Computed values

CuPd$_{2}$Zr, (100) film, t$_{film}$ ≈ 8 Å, surface ∥ parent {110}_tet | vdW-DF3-opt1 | DOS within ~0.2 eV of E$_{F}$: 0.887 states/eV per atom
tetragonal Au$_{8}$Co [I4/mmm] | DFT (PBEsol) (remark: not the ground state; without LO-TO splitting) | highest phonon wavenumber at q = 0 (without LO–TO splitting): 151 1/cm
(001)-oriented tetragonal Pd$_{4}$W surface [I4/m], 3.8 Å thick | DFT (PBEsol) | surface energy γ: 2.24 J/m²
triclinic TiHf$_{9}$N$_{4}$ [P$\bar{1}$], closely spaced dopants | hybrid DFT (HSE06) (remark: doubtful: it includes the strain energy of another functional's geometry) | pairwise interaction energy ΔE$_{int}$ (positive = repulsive): -0.048 eV
(11$\bar{2}$0)-oriented trigonal HfLaSbO$_{6}$ surface [P312], 5.4 Å thick | DFT (r2SCAN) | conduction band minimum below the vacuum level: 3.88 eV
monoclinic Au$_{4}$Cd$_{4}$Ti$_{5}$Zr$_{3}$ [Pm] | PET-OMat-S (machine-learned potential) | ΔH$_{f}$: -0.24 eV per atom
monoclinic NbTa$_{4}$Hf$_{3}$C$_{8}$ [P2/m], bismuth incorporated on the tantalum sublattice (Bi$_{Ta}$) (site 1 of 3), substitution level 1/8 | DFT-LDA | DOS within ~0.4 eV of E$_{F}$: 0.257 states/eV per atom
cubic RhZrAs [F$\bar{4}$3m] | hybrid DFT (HSE06) | polycrystalline longitudinal sound velocity: 5.640 km/s | transverse sound velocity v$_{t}$ of the polycrystalline aggregate: 2.898 km/s | θ$_{D}$ from the mean sound velocity: 366.1 K
Bi5SbSe2Te7 [P1], neutral Bi-on-Te antisite (site 6 of 7), 30-atom cell, from the pure elements | PET-OMat-S+D3(BJ) (machine-learned potential) | formation enthalpy: 1.19 eV
tetragonal InAgPt$_{6}$ [P4/mmm], magnesium incorporated on the silver sublattice (Mg$_{Ag}$), substitution level 1/4 | DFT (r2SCAN) | DOS within ~0.4 eV of E$_{F}$: 0.780 states/eV per atom
SrAg7Zn5 [C2], Cd substituting for Zn (next to 6 Ag and 4 Zn), 1 in 10 | hybrid DFT (HSE06) | DOS within ~0.4 eV of E$_{F}$: 0.299 states/eV per atom
La2FeAlO6 [C2/m] | DFT (PBEsol) (remark: not the ground state; doubtful) | theoretical widest DOS gap near the Fermi level E$_{F}$: 0.465 eV
trigonal Al$_{2}$GaN$_{2}$As [P3m1], mercury incorporated on the aluminum sublattice (Hg$_{Al}$) (site 3 of 4), substitution level 1/16 | DFT-LDA (remark: doubtful: it includes the strain energy of another functional's geometry) | substitution energy: 3.30 eV
(001)-oriented monoclinic Ni$_{2}$Pt$_{2}$CoMn surface [P2/m], 12.7 Å thick | DFT-LDA (remark: doubtful: it includes the strain energy of another functional's geometry) | surface energy γ: 2.12 J/m²
(100)-oriented orthorhombic Zn$_{2}$Cd$_{3}$Se$_{2}$Te$_{3}$ surface [Imm2], 8.7 Å thick | r2SCAN+rVV10 | VBM depth below vacuum: 5.50 eV
Zn$_{2}$Rh$_{2}$Mg, (100) film, thickness ≈ 14 Å, indices referred to the ordered cell, Cd substituted for the outermost Zn | vdW-DF3-opt1 | work function: 4.38 eV
(100)-oriented monoclinic AuAgK$_{2}$S$_{2}$ surface [C2/m], 12.1 Å thick | HSE03 | theoretical band gap: 2.72 eV
hexagonal TlBr$_{2}$I [P6$_{3}$/mmc], chlorine incorporated on the iodine sublattice (Cl$_{I}$), substitution level 1/8 | hybrid DFT (HSE06) (remark: doubtful: it includes the strain energy of another functional's geometry) | substitution energy: 0.66 eV
β-Ga2Se3 [Cc] | hybrid DFT (HSE06) | theoretical widest DOS gap near the Fermi level E$_{F}$: 2.095 eV | theoretical HOMO-LUMO energy gap ΔE$_{HL}$: 2.095 eV; vs experiment: band gap 2.04 eV (β, 77 K, indirect, electroabsorption)
PbCO2Cl [C2/m], (110) surface, 16.6 Å film | hybrid DFT (HSE06) | VBM depth below vacuum: 7.40 eV
hexagonal AlMo$_{2}$Nb$_{2}$C$_{3}$ [P6$_{3}$/mmc], cadmium incorporated on the aluminum sublattice (Cd$_{Al}$), 16.7% Cd doping | r2SCAN+SOC | DOS within ~0.4 eV of E$_{F}$: 0.416 states/eV per atom
W2Ir5Pt [Amm2], neutral Pt vacancy, 32-atom cell, from the pure elements | MACE-MPA-0 (machine-learned potential) | formation enthalpy: 2.34 eV
HfTiBr6 [P-31m], Se substituting for Br, 16.7% Se | PBEsol+DMFT | largest long-lived d-shell local moment in the paramagnetic state: 0.542 μB | largest instantaneous d-shell magnetic moment: 1.461 μB
(100)-oriented monoclinic Cd$_{2}$MgSe$_{3}$ surface [C2/m], 11.8 Å thick | hybrid DFT (HSE06) | surface energy γ: 0.54 J/m²
w-aluminum nitride, silver incorporated on the aluminum sublattice (Ag$_{Al}$), substitution level 1/36 | DFT-LDA | total spin magnetic moment of the cell: 2.001 μB | maximum local spin moment: 0.436 μB
(100)-oriented tetragonal In$_{8}$Ag surface [I4/mmm], 9.8 Å thick | DFT-LDA | DOS within ~0.2 eV of E$_{F}$: 0.382 states/eV per atom
Co2AlSi2 [P-3m1], Ge substituting for Co, 1 in 12 | DFT (PBEsol) | substitution energy: 3.22 eV
Pt3Cu [Cmmm], neutral Cu-on-Pt antisite (next to 4 Cu and 8 Pt), 32-atom cell | r2SCAN+SOC | DOS within ~0.4 eV of E$_{F}$: 0.832 states/eV per atom
monoclinic Au$_{2}$Ba$_{4}$AsP [P2/m], neutral interstitial copper (Cu$_{i}$), 32 atoms per supercell | DD-RSH-CAM (remark: doubtful: the k-mesh, or the interpolation on it, may be too coarse) | total spin magnetic moment of the cell: 1 μB | maximum local spin moment: 0.054 μB
Hf2TaS2Se4 [P3m1] | vdW-DF3-opt2 | DOS within ~0.4 eV of E$_{F}$: 0.291 states/eV per atom
tetragonal Pt$_{9}$CrNb$_{2}$ [P4/mmm], neutral platinum-site vacancy (V$_{Pt}$) (site 3 of 4), supercell size: 24 atoms, reference: pure elements | AM05 (remark: doubtful: it includes the strain energy of another functional's geometry) | formation enthalpy: 2.42 eV
(110)-oriented tetragonal GaPt$_{2}$Zr$_{2}$Sb surface [I$\bar{4}$2d], 8.8 Å thick | revTPSS | theoretical band gap: 0.00 eV